Simulation summary

When CrMn2Ni (space group P4/mmm) (-0.75% uniaxial strain along [100]) is calculated with optB88-vdW (remark: doubtful), the density of states within about 0.2 eV of the Fermi energy is 0.971 states/eV per atom, the avg. Fermi velocity v_F is 2.220 10⁵ m/s, the electron spin polarization in an energy window around E_F is -18.16 % and the largest local magnetic moment (spin contribution) is 3.095 μB.
We ran vdW-DF2 on MgZr2N (space group R3m) and found that its density of states within about 0.2 eV of the Fermi energy is 0.718 states/eV per atom and its avg. Fermi velocity v_F is 3.020 10⁵ m/s.